- grain boundary diffusion of H in bcc Mo along the Σ5(210)[001] symmetric tilt boundary: RPBE (remark: the same calculation in r2SCAN missed its lab check) segregation energy from its most stable site in bulk Mo (negative if bound) -0.83 eV